We ran r2SCAN+rVV10 on CuC2S2O6F6 (P-1) and found that its sulfur electric field gradient (Vzz) is 1.76 ×10²¹ V/m², its S-site field-gradient asymmetry parameter is 0.65, its magnitude of the S quadrupole coupling constant is 2.95 MHz and its highest NQR transition frequency for S is 1.58 MHz.
When Ba4 Bi1 O1 Sb1 (Cmcm) is calculated with r2SCAN+rVV10, the bismuth electric field gradient (Vzz) is -8.79 ×10²¹ V/m², the Bi-site field-gradient asymmetry parameter is 0.88, the magnitude of the Bi quadrupole coupling constant is 89.7 MHz, the highest NQR transition frequency for Bi is 14.0 MHz, the antimony electric field gradient (Vzz) is -5.04 ×10²¹ V/m² and the Sb-site field-gradient asymmetry parameter is 0.75.